Calculated properties

r2SCAN+rVV10 gives rhombohedral Y₈CAs₃Te₃ in R3̄m an electrons per atom (filled shells, Y 4d) of 2.1, an electrons per atom (filled shells, C 2p) of 3.4, a band centre from the Fermi level (filled shells, C 2p) of -2.38 eV, an electrons per atom (filled shells, As 4s) of 1.5, a band centre from the Fermi level (filled shells, As 4s) of -11.25 eV and an electrons per atom (filled shells, As 4p) of 3.9.

r²SCAN gives MgNiGa6 in R-3m an electrons per atom (filled shells, Ni 3d) of 8.8, a band centre from the Fermi level (filled shells, Ni 3d) of -2.74 eV, an electrons per atom (filled shells, Ga 4s) of 1.2, a band centre from the Fermi level (filled shells, Ga 4s) of -6.13 eV, an electrons per atom (filled shells, Ga 4p) of 2.1 and a band centre from the Fermi level (filled shells, Ga 4p) of -3.85 eV.

r2SCAN+rVV10 gives C6H15N3O10P2 in P21 an electrons per atom (filled shells, C 2p) of 2.6, a band centre from the valence band top (filled shells, C 2p) of -5.06 eV, an electrons per atom (filled shells, H 1s) of 0.5, a band centre from the valence band top (filled shells, H 1s) of -6.86 eV, an electrons per atom (filled shells, P 3p) of 1.1 and a band centre from the valence band top (filled shells, P 3p) of -5.84 eV.

r²SCAN gives tetragonal Ti₂Ca₂BaO₇ in I4/mmm an electrons per atom (filled shells, Ba 5p) of 5.9, a band centre from the valence band top (filled shells, Ba 5p) of -10.19 eV, an electrons per atom (filled shells, Ti 3d) of 2.0, a band centre from the valence band top (filled shells, Ti 3d) of -3.25 eV, an electrons per atom (filled shells, O 2p) of 5.1 and a band centre from the valence band top (filled shells, O 2p) of -2.14 eV.

r²SCAN gives hexagonal Mn₁₂P₇ in P6̄ an electrons per atom (filled shells, Mn 3d) of 5.9, a band centre from the Fermi level (filled shells, Mn 3d) of -2.65 eV, an electrons per atom (filled shells, P 3p) of 3.8 and a band centre from the Fermi level (filled shells, P 3p) of -5.30 eV.

r2SCAN+rVV10 predicts that rhombohedral Pd₃Ba₈As in R3̄m has an electrons per atom (filled shells, As 4p) of 5.0 and a band centre from the Fermi level (filled shells, As 4p) of -1.98 eV.

r²SCAN predicts that orthorhombic Al₃NiNb₁₂ in Pmmm has an electrons per atom (filled shells, Nb 4d) of 4.3, a band centre from the Fermi level (filled shells, Nb 4d) of -1.96 eV, an electrons per atom (filled shells, Ni 3d) of 8.7, a band centre from the Fermi level (filled shells, Ni 3d) of -2.31 eV, an electrons per atom (filled shells, Al 3p) of 2.2 and a band centre from the Fermi level (filled shells, Al 3p) of -2.56 eV.

r²SCAN gives hexagonal YbEuSi₄N₇ in P6₃mc an electrons per atom (filled shells, Eu 5d) of 0.9, a band centre from the Fermi level (filled shells, Eu 5d) of -3.78 eV, an electrons per atom (filled shells, Eu 4f) of 6.8, a band centre from the Fermi level (filled shells, Eu 4f) of -0.28 eV, an electrons per atom (filled shells, Yb 5d) of 1.3 and a band centre from the Fermi level (filled shells, Yb 5d) of -4.66 eV.